Calculated properties

Crystal; Symmetry; System; Functional; Remark; Anisotropic component (A∥ − A_iso)/2 of the ⁹¹Zr hyperfine tensor [MHz]
HfZrO4; Pc; Cu on Hf's site, polar orthorhombic phase, Hf and Zr in alternate (001) planes, charge 0, spin 3/2, about C1 symmetry, nucleus: Zr with 7 O at 2.03 to 2.29 Å, 3.62 Å from the atom with the most spin; DD-PBE0 on HSE06 geometries; "hardly checked against measurements for such a metal; a lower, rearranged state exists; the isotropic part lacks core polarization"; -0.85
monoclinic ZrO2; P2_1/c, #14; N-H pair (N_O–H_i), charge -1, spin 1/2, on the O site with 3 Zr at a mean 2.09 Å, about C1 symmetry, nucleus: Zr with 7 O at 2.03 to 2.28 Å, 3.35 Å from the atom with the most spin; r2SCAN on HSE06 geometries; "hardly checked against measurements for such a metal; this charge is never the stable one; the orbital term is left out, and may be large; the isotropic part lacks core polarization; in a test radical the isotropic part was over 25% off the all-electron value"; -1.56